{"compound": "monoclinic Al8O8TeSe3", "space_group": "C2/m", "system": "pressure: 5 GPa", "method": "PBE", "remark": "doubtful", "electronic DOS in a window of about ±0.4 eV centered on the Fermi energy [states/eV per atom]": 0.050}